Simulation summary

Compound, Space group, Method, Remark, Mixing energy relative to Mg6ZnGa2 and Mg6ZnIn2 in the P-62m structure [meV atom⁻¹]
Mg12Zn2In3Ga, P-6, MS2, doubtful: it includes the strain energy of another functional's geometry, 0.362